Simulation summary

* amorphous In-Ga-Zn oxide (In:Ga:Zn = 1:1:2), Zn atom (neighbours O at 1.97, 2.03, 2.03, 2.12 and 2.31 Å; nearest metal Zn at 2.99 Å; 2.79 Å from the defect) at an O vacancy (charge +2; the missing O was bonded to 4 In; nearest metals In at 2.3 Å, In at 2.4 Å, In at 2.4 Å, Zn at 2.8 Å and In at 3.3 Å): r2SCAN ΔSCF (remark: not checked against measurements; a learned potential made the glass; includes a lasting rearrangement of the glass; without the cell's charged background, about 0.2 eV higher per unit of positive charge) Zn 2p binding energy relative to the average for zinc in the defect-free film 0.30 eV
* a-In-Zn-O (cation ratio In:Zn = 1:3), Zn atom (with a share of the trapped electrons; neighbours O at 2.01, 2.02 and 2.05 Å; nearest metal In at 2.70 Å; 1.18 Å from the defect) at an O vacancy (charge 0; the missing O was bonded to 2 In and 1 Zn; nearest metals Zn at 1.2 Å, In at 1.9 Å, In at 2.1 Å, Zn at 3.2 Å and Zn at 3.4 Å): HSE06 ΔSCF on r2SCAN geometries (remark: not checked against measurements; a learned potential made the glass) Zn 2p binding energy relative to the average for zinc in the defect-free film 0.54 eV
* a-In-Zn-O (cation ratio In:Zn = 1:2), Zn atom (neighbours O at 1.91, 1.99, 2.00 and 2.10 Å; nearest metal Zn at 2.84 Å), sample 4, generated by quenching, no defect introduced: LAK ΔSCF on r2SCAN geometries (remark: not checked against measurements; a learned potential made the glass) Zn 2p binding energy relative to the average for zinc in the defect-free film 0.10 eV
* amorphous In-Zn oxide (In:Zn = 1:5), Zn atom (neighbours O at 1.94, 1.96 and 2.03 Å; H at 1.70 Å; nearest metal Zn at 3.00 Å; 1.7 Å from the defect) at an O vacancy holding one H (charge -1; as H on metal; the missing O was bonded to 2 In and 2 Zn; nearest metals Zn at 1.8 Å, In at 2.3 Å, In at 2.4 Å, Zn at 2.7 Å and Zn at 3.6 Å): r2SCAN ΔSCF (remark: not checked against measurements; a learned potential made the glass; it may ionize in a larger cell; metals trap two of the electrons, and in HSE06 such forms are almost never as stable as charge +1; without the cell's charged background, about 0.2 eV higher per unit of positive charge) Zn 2p binding energy relative to the average for zinc in the defect-free film 0.18 eV
* amorphous InGaZnO4, Zn atom (with a share of the trapped electrons; neighbours O at 1.95 and 1.97 Å; H at 1.61 Å; nearest metal In at 2.63 Å; 1.61 Å from the defect) at an O vacancy holding one H (charge -1; as H on metal; the missing O was bonded to 2 In and 2 Zn; nearest metals Zn at 1.8 Å, Zn at 2.0 Å, In at 2.1 Å, In at 2.6 Å and Zn at 3.8 Å): r2SCAN ΔSCF (remark: not checked against measurements; a learned potential made the glass; it may ionize in a larger cell; metals trap two of the electrons, and in HSE06 such forms are almost never as stable as charge +1; without the cell's charged background, about 0.2 eV higher per unit of positive charge) Zn 2p binding energy relative to the average for zinc in the defect-free film 0.05 eV
* amorphous In-Ga-Zn oxide (In:Ga:Zn = 1:3:6), Zn atom (with a share of the trapped electrons; neighbours O at 1.92, 2.01 and 2.16 Å; nearest metal Zn at 2.43 Å; 1.52 Å from the defect) at an O vacancy (charge 0; the missing O was bonded to 1 Ga and 3 Zn; nearest metals Zn at 1.5 Å, Ga at 2.2 Å, Zn at 2.4 Å, Zn at 2.6 Å and Ga at 3.1 Å): LAK ΔSCF on r2SCAN geometries (remark: not checked against measurements; a learned potential made the glass; it may ionize in a larger cell) Zn 2p binding energy relative to the average for zinc in the defect-free film -0.59 eV
* a-Ga-Zn-O (cation ratio Ga:Zn = 1:5), metal atom (of those within 4 Å) whose 1s level changes most at an O vacancy (charge +2): HSE06 ΔSCF on r2SCAN geometries (remark: not checked against measurements; a learned potential made the glass; without the cell's charged background, about 0.2 eV higher per unit of positive charge; some sites include a lasting rearrangement of the glass) Zn 2p ⟨ΔE_b⟩ over the 18 sites with bonds to 3 O (zero at the mean Zn binding energy of the film without defects) 1.05 eV, Zn 2p ⟨ΔE_b⟩ over the 5 sites with bonds to 4 O (zero at the mean Zn binding energy of the film without defects) 0.39 eV
* amorphous In-Ga-Zn oxide (In:Ga:Zn = 5:1:3), Zn atom (with a share of the trapped electrons; neighbours O at 1.98, 2.00 and 2.04 Å; nearest metal In at 2.58 Å; 2.99 Å from the defect) at interstitial H (charge -1; as a hydroxyl; nearest metals In at 2.5 Å, In at 2.6 Å, In at 2.6 Å, Ga at 2.7 Å and Zn at 3.0 Å): r2SCAN ΔSCF (remark: not checked against measurements; a learned potential made the glass; it may ionize in a larger cell; metals trap two of the electrons, and in HSE06 such forms are almost never as stable as charge +1; without the cell's charged background, about 0.2 eV higher per unit of positive charge) Zn 2p binding energy relative to the average for zinc in the defect-free film -0.09 eV